First-principles data

Task: estimate the transition-state theory on rev-vdW-DF2//r2SCAN+rVV10 result for the reaction O-H* + Hf(MeCp)2Me(OMe) → O-Hf(MeCp)2(OMe)* + CH4 (Hf(MeCp)2Me(OMe) = methoxo(methyl)bis(methylcyclopentadienyl)hafnium) at a full inhibitor layer of butylphosphonic acid (bound by BuPO3H2 + OH* → PC4H10O3* + H2O; 3.4 per nm²), less one molecule per cell, on non-crystalline SiO2 with 4.1 surface OH groups per square nanometer (lateral cell area 1.45 nm², under 10 Pa of gas) (remark: not checked against measurements; a spectator ligand has slipped on or left its metal; one patch of a glass that a learned potential made; the slab has a lower form; with estimated vibrations).
Answer: log₁₀ of the net reaction rate per surface site (s⁻¹) at 150 °C, side reactions ignored -10.9, log₁₀ of the net reaction rate per surface site (s⁻¹) at 250 °C, side reactions ignored -9.6 and log₁₀ of the net reaction rate per surface site (s⁻¹) at 350 °C, side reactions ignored -8.6

Task: estimate the transition-state theory on ωB97M-V//r2SCAN+rVV10 result for the reaction Ru(tmm)(CO)3 → Ru(tmm)(CO)2* + CO (Ru(tmm)(CO)3 = tricarbonyl(trimethylenemethane)ruthenium) at a full inhibitor layer of benzotriazole (bound by benzotriazole + NH2* → C6H4N3* + NH3; 3.4 per nm²) on a-Si3N4 with 4.3 NH2/nm² and 4.3 NH/nm² (lateral cell area 1.16 nm², under 10 Pa of gas) (remark: not checked against measurements; from a constrained structure, not a true saddle; its edge-sharing tetrahedra may be unusually reactive; one patch of a glass that a learned potential made; the final products' energy is unknown; the slab has a lower form; with estimated vibrations).
Answer: log₁₀ of the net reaction rate per surface site (s⁻¹) at 150 °C, side reactions ignored -32.3, log₁₀ of the net reaction rate per surface site (s⁻¹) at 250 °C, side reactions ignored -26.2 and log₁₀ of the net reaction rate per surface site (s⁻¹) at 350 °C, side reactions ignored -22.0